{"compound": "PtAu3", "space_group": "R-3m", "method": "PET-OMat-S (machine-learned potential)", "energy of formation [eV/atom]": 0.00}
{"compound": "Ca4PAsBr2", "space_group": "P2/m", "method": "r²SCAN", "lattice constant a [Å]": 7.403, "lattice constant b [Å]": 4.273, "lattice constant c [Å]": 7.455}
{"compound": "Ru4RhPt3", "space_group": "P4mm", "method": "GGA-PBEsol", "elastic constant C33 [GPa]": 477.1, "elastic constant C44 [GPa]": 174.3, "Poisson's ratio (Hill average)": 0.276, "longitudinal speed of sound in a polycrystal [km/s]": 5.725, "transverse speed of sound in a polycrystal [km/s]": 3.185, "elastic Debye temperature [K]": 438.3}
{"compound": "Hf5Ge4", "space_group": "P63/mcm", "method": "r²SCAN", "lattice constant a [Å]": 8.211, "lattice constant c [Å]": 5.625}
{"compound": "Ba3Sc2O7", "space_group": "I4/mmm", "system": "neutral Ba monovacancy (V_Ba) (9-fold site), 60-atom cell, from the pure elements", "method": "AM05", "remark": "doubtful: it includes the strain energy of another functional's geometry", "defect formation energy [eV]": 8.71}
{"compound": "tin ditelluride", "space_group": "P-3m1", "system": "neutral Sn-on-Te antisite (Sn_Te), 27-atom cell, Te-rich", "method": "rev-vdW-DF2", "defect formation energy [eV]": 0.71}
{"compound": "Zr2Te", "space_group": "C2/m", "method": "PET-OMat-S (machine-learned potential)", "volume [Å³/atom]": 25.1}
{"compound": "MnPdO4", "space_group": "P21/c", "system": "neutral Mn-on-Pd antisite (Mn_Pd), 36-atom cell", "method": "r²SCAN", "net spin moment of the cell [μB]": 3, "largest spin moment on one atom [μB]": 2.575}
{"compound": "La3SnO2", "space_group": "I4/mmm", "system": "N substituting for O (N_O), 1 in 10", "method": "r2SCAN+D3(BJ)", "density of states within about 0.4 eV of the Fermi level [states/eV per atom]": 0.328}
{"compound": "ZrCu4Al8", "space_group": "C2/m", "method": "HSE", "density of states within about 0.4 eV of the Fermi level [states/eV per atom]": 0.275}
{"compound": "Ag4SnSe5", "system": "(001)-oriented film, about 8 Å thick, with Pb for the outermost Sn", "method": "HSE", "calculated band gap [eV]": 0.00}
{"compound": "Ag2ZnSnS3Te", "space_group": "P1", "system": "As substituting for S (As_S) (site 2 of 2), 1 in 15", "method": "SevenNet-l3i5 (machine-learned potential)", "substitution energy [eV]": 1.08}